## AlNaI$_{4}$ [Pnma], (011)-oriented surface, top layer I, then I and I, from the bulk band edges
HSE06 results
CBM depth below vacuum: 2.45 eV